Relaxed structures from a DFT study of In on B's site at the B core of the 30° Shockley partial in BP (F-43m)

They can include metastable forms and reference structures, such as a clean host or a free molecule. Learned potentials proposed many of the starting structures, and made any amorphous part.

The defect in the dipole's cell (B287InP288), relaxed in r2SCAN:
576
Lattice="17.1489 -15.7539 0.7958 16.2748 15.7539 -0.6512 0 0 12.8304" pbc="T T T"
P 9.989 7.538 -0.248
B 11.856 8.19 -0.157
B 23.005 8.186 -0.196
P 13.73 4.85 -0.103
P 19.346 4.896 -0.084
B 15.563 5.49 -0.084
B 21.182 5.563 -0.126
P 15.261 7.407 -0.101
P 21.169 7.516 -0.136
In 17.451 8.173 -0.098
P 11.883 10.167 -0.137
P 17.468 10.494 -0.056
B 13.758 10.815 -0.077
B 19.365 10.868 -0.084
P 17.544 2.284 -0.015
B 13.789 2.904 -0.049
B 19.383 2.937 -0.04
P 13.811 12.784 -0.013
P 19.38 12.807 -0.035
B 15.683 13.449 0.011
P 10.329 -0.377 0.146
P 15.791 -0.337 0.085
B 12.118 0.298 0.074
B 17.621 0.32 0.065
B 10.365 -2.35 0.242
B 21.47 -2.286 0.212
P 23.416 -5.55 0.36
B 8.581 -5.029 0.378
B 25.285 -4.864 0.448
P 8.58 -3.118 0.374
P 25.291 -2.861 0.406
P 6.722 -5.631 0.469
B 4.93 -2.31 0.574
B 27.208 -2.251 0.728
P 4.967 -0.33 0.706
B 3.178 0.342 0.788
P 32.963 -0.32 0.925
B 31.148 0.345 0.97
P 3.363 2.318 0.958
B 5.263 2.956 1.032
P 27.367 -0.282 1.088
P 5.302 4.925 1.101
B 27.602 3.024 1.229
P 27.623 4.965 1.258
B 7.183 5.552 1.255
B 9.057 8.212 1.324
P 9.138 2.237 1.43
P 25.771 2.393 1.412
P 10.949 4.895 1.425
B 23.942 5.605 1.374
P 23.937 7.545 1.383
B 10.993 2.922 1.489
B 22.146 2.96 1.505
P 16.554 4.896 1.537
P 22.114 4.919 1.467
B 12.808 5.552 1.485
P 12.75 7.533 1.497
B 14.589 8.178 1.544
B 20.306 8.168 1.525
P 20.236 10.133 1.505
P 14.676 10.158 1.529
P 7.674 -0.542 1.6
B 20.409 0.323 1.641
P 14.756 2.276 1.581
P 20.323 2.283 1.567
B 16.603 2.934 1.579
B 18.435 5.481 1.569
B 16.525 10.884 1.59
P 16.57 12.824 1.638
B 18.45 13.443 1.602
B 16.824 -12.764 1.747
P 13.023 -0.348 1.712
P 18.576 -0.334 1.672
P 24.077 -0.278 1.668
B 9.382 0.289 1.715
B 14.854 0.316 1.682
P 14.967 -13.426 1.754
P 16.867 -10.802 1.806
B 18.727 -10.151 1.823
P 18.744 -8.185 1.847
B 15.037 -7.529 1.843
P 15.021 -5.57 1.832
B 16.865 -4.915 1.822
P 11.289 -2.982 1.848
P 16.823 -2.953 1.775
B 13.112 -2.31 1.788
B 18.666 -2.297 1.772
P 18.553 7.395 1.789
B 13.188 -10.137 1.854
P 13.194 -8.184 1.872
B 20.605 -7.535 1.888
P 20.6 -5.564 1.871
B 11.322 -4.94 1.886
B 22.46 -4.903 1.929
P 22.431 -2.932 1.863
B 24.282 -2.235 1.922
P 24.344 -8.21 2.029
B 9.507 -7.565 1.968
P 9.495 -5.623 1.975
B 7.654 -2.438 1.968
B 25.764 0.534 1.986
P 26.226 -5.549 2.096
B 5.805 -4.98 2.098
P 5.815 -3.031 2.129
B 28.109 -4.919 2.253
P 28.151 -2.946 2.32
B 6.031 0.304 2.281
B 30.052 -2.307 2.396
P 2.267 -0.327 2.378
B 0.448 0.344 2.422
P 30.245 -0.327 2.56
B 28.466 0.34 2.635
P 6.213 2.265 2.63
P 28.515 2.334 2.777
B 8.127 2.868 2.941
P 8.125 4.87 2.904
B 26.704 5.615 2.883
B 24.844 3.112 2.979
P 24.847 5.012 2.973
B 9.994 5.547 2.994
P 9.976 7.538 2.971
B 23.044 8.179 3.03
P 11.956 2.272 3.141
P 23.061 2.328 3.114
P 13.76 4.901 3.107
B 15.617 5.553 3.129
B 21.192 5.559 3.087
P 15.6 7.518 3.115
P 21.221 7.523 3.098
B 11.83 8.189 3.073
P 17.474 10.149 3.142
P 11.878 10.169 3.077
B 13.757 10.814 3.137
B 19.327 10.8 3.125
B 23.093 0.35 3.218
P 17.551 2.277 3.196
B 13.808 2.935 3.161
B 19.4 2.905 3.188
P 19.362 4.847 3.153
B 17.466 8.173 3.19
P 13.803 12.786 3.204
P 19.359 12.766 3.172
B 15.669 13.472 3.244
P 17.726 -13.428 3.34
P 15.806 -0.339 3.29
P 21.307 -0.325 3.281
B 12.066 0.311 3.304
B 17.639 0.316 3.27
B 14.074 -12.755 3.385
B 19.599 -12.769 3.365
P 14.103 -10.797 3.437
P 19.648 -10.806 3.429
B 15.951 -10.144 3.42
P 15.962 -8.183 3.442
B 17.813 -7.531 3.447
P 17.801 -5.568 3.435
B 14.091 -4.92 3.436
P 14.05 -2.961 3.394
P 19.612 -2.952 3.401
B 15.884 -2.301 3.368
B 21.459 -2.286 3.422
P 10.232 -0.375 3.375
B 21.521 -10.163 3.489
P 10.435 -8.202 3.548
P 21.541 -8.189 3.509
B 12.271 -7.536 3.487
P 12.256 -5.584 3.479
B 19.653 -4.915 3.455
B 10.355 -2.331 3.455
B 23.41 -7.539 3.6
P 23.418 -5.552 3.567
B 8.561 -4.961 3.593
P 8.545 -3.001 3.591
P 25.304 -2.874 3.608
P 6.728 -5.624 3.681
B 25.29 -4.871 3.654
B 4.941 -2.346 3.78
B 27.232 -2.264 3.918
P 5.077 -0.367 3.886
B 25.801 0.529 3.874
B 3.248 0.331 3.969
P 27.479 -0.296 4.188
P 32.937 -0.31 4.167
B 31.118 0.349 4.207
P 3.375 2.31 4.158
B 5.269 2.947 4.229
P 5.305 4.921 4.305
B 27.618 3.029 4.407
P 25.797 2.387 4.477
P 27.629 4.967 4.457
B 7.183 5.55 4.461
B 9.048 8.212 4.538
P 9.115 2.23 4.646
P 10.95 4.894 4.632
B 23.945 5.605 4.61
P 23.953 7.546 4.615
B 10.986 2.919 4.698
B 22.144 2.958 4.726
P 16.56 4.899 4.739
P 22.116 4.918 4.686
B 18.408 5.548 4.732
B 12.815 5.555 4.69
P 12.799 7.528 4.673
B 14.669 8.179 4.712
B 20.241 8.171 4.693
P 14.688 10.149 4.734
P 20.233 10.127 4.71
P 24.183 -0.273 4.763
P 14.764 2.282 4.785
P 20.325 2.269 4.791
B 16.607 2.937 4.784
P 18.385 7.519 4.756
B 16.551 10.806 4.753
P 16.592 12.777 4.808
B 18.453 13.431 4.8
P 13.042 -0.344 4.901
P 18.567 -0.337 4.898
B 14.865 0.319 4.875
B 20.396 0.313 4.879
P 14.959 -13.424 4.97
B 16.819 -12.764 4.961
P 16.865 -10.801 5.016
B 18.725 -10.149 5.033
P 15.021 -5.571 5.041
B 16.864 -4.916 5.03
P 11.295 -2.981 5.048
P 16.821 -2.955 4.985
B 13.117 -2.307 4.99
B 18.663 -2.299 4.984
B 9.274 0.279 4.984
B 13.192 -10.136 5.058
P 13.197 -8.184 5.079
P 18.743 -8.183 5.055
B 15.039 -7.528 5.051
B 20.604 -7.532 5.096
P 20.602 -5.561 5.078
B 11.326 -4.939 5.088
B 22.466 -4.9 5.134
P 22.442 -2.926 5.066
B 24.305 -2.228 5.112
P 24.34 -8.211 5.24
B 9.519 -7.566 5.171
P 9.5 -5.625 5.164
P 26.222 -5.548 5.308
B 5.799 -4.986 5.309
B 7.626 -2.43 5.263
P 5.8 -3.043 5.354
B 28.103 -4.913 5.467
P 28.139 -2.936 5.538
B 30.034 -2.302 5.612
P 2.293 -0.336 5.56
B 0.477 0.346 5.613
B 5.913 0.316 5.552
P 7.613 -0.537 5.665
P 30.156 -0.318 5.796
P 6.187 2.274 5.85
B 28.313 0.364 5.874
P 28.47 2.34 5.99
P 8.122 4.873 6.113
B 26.713 5.605 6.089
B 8.117 2.877 6.152
B 24.909 2.957 6.177
P 24.883 4.928 6.175
B 9.997 5.548 6.199
P 9.994 7.537 6.167
B 23.01 8.188 6.218
P 11.967 2.275 6.343
P 23.091 2.305 6.314
P 13.765 4.906 6.312
P 19.341 4.896 6.331
B 15.621 5.557 6.332
B 21.179 5.566 6.289
P 15.604 7.523 6.319
P 21.169 7.522 6.28
B 11.868 8.188 6.259
B 17.461 8.176 6.324
P 17.467 10.143 6.348
P 11.889 10.166 6.278
B 13.766 10.809 6.338
B 19.319 10.793 6.329
B 23.23 0.351 6.399
P 17.545 2.281 6.401
B 13.815 2.941 6.366
B 19.383 2.933 6.375
P 13.813 12.779 6.402
P 19.342 12.757 6.381
B 15.688 13.438 6.426
P 17.736 -13.428 6.545
P 15.791 -0.338 6.5
P 21.383 -0.336 6.468
B 12.126 0.312 6.489
B 17.621 0.318 6.481
B 14.052 -12.762 6.597
B 19.606 -12.772 6.567
P 14.095 -10.801 6.647
P 19.651 -10.807 6.633
B 15.947 -10.146 6.629
P 17.802 -5.568 6.642
B 14.089 -4.92 6.645
P 14.047 -2.96 6.602
P 19.618 -2.95 6.607
B 15.88 -2.3 6.576
B 21.473 -2.292 6.627
P 10.334 -0.368 6.56
B 21.523 -10.166 6.694
P 15.96 -8.184 6.65
P 21.538 -8.19 6.715
B 12.276 -7.538 6.695
B 17.813 -7.531 6.655
P 12.253 -5.583 6.687
B 19.656 -4.914 6.662
B 10.369 -2.344 6.657
P 10.442 -8.201 6.755
B 23.404 -7.539 6.807
P 23.414 -5.55 6.775
B 8.584 -5.027 6.793
P 8.583 -3.115 6.789
P 25.289 -2.861 6.821
P 6.726 -5.63 6.883
B 25.283 -4.864 6.864
B 4.907 -2.346 6.989
B 27.205 -2.25 7.143
P 4.956 -0.35 7.12
B 3.175 0.337 7.203
P 32.965 -0.327 7.341
B 31.149 0.342 7.385
P 3.362 2.315 7.373
B 5.261 2.954 7.446
P 27.365 -0.282 7.503
P 5.3 4.924 7.516
B 27.603 3.024 7.645
P 27.625 4.964 7.673
B 7.181 5.552 7.669
B 9.05 8.212 7.731
P 9.14 2.239 7.844
P 25.773 2.393 7.828
P 10.955 4.899 7.837
B 23.946 5.603 7.785
P 23.952 7.545 7.784
B 10.998 2.927 7.902
B 22.149 2.956 7.917
P 16.559 4.899 7.943
P 22.117 4.916 7.876
B 18.409 5.548 7.929
B 12.818 5.559 7.895
P 12.8 7.531 7.877
P 18.386 7.519 7.883
B 14.669 8.181 7.918
B 20.243 8.172 7.89
P 20.237 10.129 7.911
P 14.686 10.151 7.944
P 7.673 -0.542 8.013
P 14.761 2.282 7.995
P 20.329 2.268 7.969
B 16.605 2.936 7.991
B 16.549 10.807 7.962
P 16.588 12.778 8.017
B 18.447 13.431 8.01
P 13.025 -0.345 8.126
P 18.577 -0.337 8.086
P 24.078 -0.279 8.083
B 9.383 0.291 8.13
B 14.855 0.319 8.095
B 20.412 0.313 8.05
P 14.968 -13.428 8.17
B 16.823 -12.763 8.162
P 16.866 -10.801 8.221
B 18.727 -10.15 8.239
P 15.022 -5.571 8.248
B 16.865 -4.916 8.237
P 16.823 -2.955 8.19
B 13.114 -2.308 8.203
B 18.666 -2.299 8.187
B 13.189 -10.137 8.27
P 13.197 -8.185 8.288
P 18.742 -8.184 8.263
B 15.038 -7.529 8.259
B 20.603 -7.534 8.304
P 20.599 -5.564 8.287
B 11.324 -4.939 8.301
B 22.46 -4.904 8.345
P 11.291 -2.981 8.262
P 22.431 -2.933 8.279
B 24.282 -2.235 8.338
P 24.34 -8.21 8.44
B 9.518 -7.565 8.377
P 9.498 -5.623 8.388
B 7.651 -2.437 8.38
B 25.764 0.534 8.403
P 26.225 -5.549 8.509
B 5.805 -4.981 8.509
P 5.813 -3.036 8.542
B 28.109 -4.918 8.664
P 28.149 -2.945 8.732
B 6.027 0.297 8.693
B 30.05 -2.307 8.807
P 2.265 -0.335 8.789
B 0.45 0.347 8.83
P 30.242 -0.327 8.973
B 28.464 0.341 9.05
P 6.211 2.261 9.041
P 28.515 2.334 9.193
P 8.124 4.869 9.316
B 26.704 5.616 9.298
B 8.126 2.867 9.354
B 24.844 3.112 9.393
P 24.847 5.012 9.387
B 9.993 5.547 9.402
P 9.976 7.539 9.363
B 11.831 8.189 9.448
B 23.045 8.178 9.405
P 23.061 2.328 9.528
P 19.362 4.846 9.509
P 13.76 4.901 9.518
B 15.617 5.553 9.535
B 21.193 5.557 9.489
P 15.601 7.518 9.523
P 21.222 7.522 9.456
B 17.469 8.171 9.456
P 11.879 10.17 9.485
B 13.758 10.815 9.547
B 19.328 10.799 9.531
B 23.093 0.35 9.633
P 11.956 2.272 9.554
P 17.552 2.277 9.603
B 13.808 2.935 9.574
B 19.4 2.904 9.561
P 17.475 10.147 9.551
P 13.804 12.787 9.611
P 19.36 12.766 9.583
B 15.668 13.475 9.618
P 15.807 -0.339 9.703
P 21.307 -0.325 9.695
B 12.066 0.311 9.718
B 17.639 0.316 9.683
P 17.727 -13.427 9.753
B 14.074 -12.756 9.8
B 19.6 -12.769 9.779
P 19.649 -10.805 9.843
B 15.951 -10.144 9.836
P 14.051 -2.962 9.808
P 19.612 -2.952 9.817
B 15.884 -2.301 9.782
B 21.459 -2.285 9.838
P 10.232 -0.375 9.79
P 14.103 -10.797 9.853
B 21.521 -10.162 9.903
P 15.962 -8.183 9.859
P 21.541 -8.188 9.923
B 12.272 -7.536 9.903
B 17.813 -7.53 9.863
P 12.256 -5.584 9.894
P 17.801 -5.568 9.85
B 14.091 -4.921 9.851
B 19.653 -4.915 9.871
B 10.355 -2.331 9.868
P 10.435 -8.202 9.962
B 23.41 -7.538 10.014
P 23.418 -5.551 9.982
B 8.561 -4.961 10.005
P 8.545 -3.001 10.004
P 25.303 -2.873 10.023
P 6.728 -5.625 10.088
B 25.29 -4.87 10.068
B 4.942 -2.346 10.192
B 27.232 -2.263 10.332
P 5.078 -0.367 10.301
B 25.8 0.53 10.291
B 3.249 0.331 10.379
P 27.478 -0.296 10.603
P 32.937 -0.309 10.561
B 31.118 0.349 10.618
P 3.376 2.311 10.571
B 5.269 2.948 10.642
P 5.306 4.922 10.718
B 27.617 3.03 10.823
P 18.56 7.397 10.848
P 25.796 2.388 10.893
P 27.628 4.968 10.872
B 7.185 5.551 10.875
B 9.056 8.213 10.944
P 10.942 4.889 11.043
B 23.941 5.606 11.022
P 23.937 7.546 11.017
P 9.112 2.227 11.06
B 10.98 2.913 11.111
B 22.142 2.961 11.137
P 16.555 4.898 11.145
P 22.112 4.92 11.095
B 12.803 5.548 11.098
B 18.436 5.484 11.093
P 12.747 7.53 11.051
B 14.586 8.176 11.083
B 20.314 8.166 11.053
P 20.235 10.13 11.116
P 14.678 10.155 11.149
B 16.529 10.878 11.132
P 24.182 -0.272 11.179
P 14.759 2.277 11.198
P 20.32 2.283 11.193
B 16.605 2.935 11.196
P 16.574 12.82 11.189
B 18.456 13.441 11.209
P 13.04 -0.348 11.315
P 18.566 -0.335 11.312
B 14.864 0.316 11.288
B 20.392 0.322 11.288
P 14.96 -13.424 11.384
B 16.82 -12.763 11.375
P 16.865 -10.801 11.43
B 18.726 -10.149 11.448
B 16.864 -4.915 11.446
P 16.821 -2.954 11.4
B 13.116 -2.309 11.404
B 18.663 -2.297 11.399
B 9.273 0.277 11.399
B 13.191 -10.135 11.474
P 13.195 -8.183 11.495
P 18.744 -8.183 11.471
B 15.037 -7.528 11.467
B 20.606 -7.532 11.512
P 15.021 -5.57 11.457
P 20.602 -5.561 11.494
B 11.324 -4.941 11.503
P 11.293 -2.983 11.463
P 22.441 -2.923 11.482
B 24.306 -2.227 11.528
B 9.508 -7.566 11.58
P 9.496 -5.625 11.578
B 22.466 -4.898 11.55
P 24.345 -8.211 11.651
P 26.224 -5.547 11.72
B 5.801 -4.984 11.721
B 7.628 -2.429 11.675
P 5.804 -3.038 11.768
B 28.103 -4.913 11.878
P 28.141 -2.936 11.95
B 30.037 -2.301 12.023
P 2.296 -0.329 11.972
B 0.476 0.344 12.021
B 5.917 0.324 11.964
P 7.613 -0.536 12.079
P 30.158 -0.317 12.209
B 28.314 0.364 12.288
P 6.189 2.279 12.263
P 28.47 2.34 12.405
P 8.122 4.874 12.528
B 26.709 5.606 12.504
B 8.118 2.878 12.567
B 24.905 2.96 12.593
P 24.878 4.932 12.591
B 9.996 5.547 12.614
P 23.086 2.309 12.73
B 23.228 0.354 12.815
P 11.951 2.253 12.758
P 21.379 -0.326 12.884
P 17.735 -13.428 12.958
B 14.052 -12.761 13.012
B 19.607 -12.771 12.981
P 19.652 -10.807 13.048
B 15.947 -10.146 13.044
P 14.045 -2.96 13.017
P 19.618 -2.948 13.022
B 15.879 -2.3 12.992
P 14.095 -10.8 13.062
B 21.524 -10.166 13.109
P 15.961 -8.184 13.066
P 21.542 -8.19 13.13
B 12.268 -7.538 13.11
B 17.813 -7.53 13.07
P 12.251 -5.583 13.102
P 17.802 -5.567 13.058
B 14.087 -4.92 13.06
B 19.656 -4.913 13.078
P 10.43 -8.2 13.17
B 23.41 -7.538 13.222
